{"formula": "D019 WCo3", "sg": "No. 194", "case": "substitutional nickel impurity at the cobalt site, 1 of 18 replaced", "xc": "GGA-PBEsol", "mean density of states in a window of roughly ±0.4 eV centred on E_F [states/eV per atom]": 0.825, "DOS spin polarization near E_F [%]": -5.43, "net spin magnetic moment per cell [Bohr magnetons]": 4.165, "largest local magnetic moment (spin contribution) [Bohr magnetons]": 0.343}
{"formula": "Cd5STeSe3", "sg": "No. 6", "xc": "Stillinger-Weber (force field)", "transverse acoustic velocity v_T in polycrystalline form [km s⁻¹]": 2.285, "Debye characteristic temperature from elastic data [K]": 248.3}
{"formula": "γ-Nb4N3", "sg": "No. 139", "case": "substitutional cobalt impurity at the niobium site (4-fold site), x_Co = 25%", "xc": "r2SCAN+rVV10", "mean density of states in a window of roughly ±0.4 eV centred on E_F [states/eV per atom]": 0.633}
{"formula": "InAl4Sb5", "sg": "No. 44", "xc": "MACE-MPA-0+D3(BJ) (machine-learned potential)", "formation energy per atom [eV atom⁻¹]": -0.07}